Simulation summary

| Compound | Case | Theory | Remark | Mean length of the stretching bonds [Å] | Cartesian force constant between the bond's two atoms (along the bond) [eV/Å²] | Share of the named motion in the band [%] |
|---|---|---|---|---|---|---|
| α-cristobalite SiO2(101) with 4.9 single silanols per nm² | band of the Si-O stretch of OH bonded to Si (mixed with the bend of OH bonded to Si; motion of the slab's own bonds; 2 modes per cell) at the reacting site after the step O-Mo(NMe2)3* → O-MoH(NMe2)2* + MeN=CH2 (earlier: Mo(NMe2)4 binds at O-H and loses NMe2 as HNMe2), 1.6 nm² cell | r²SCAN+rVV10 | the product may have lower forms | 1.622 | 26.8 | 60 |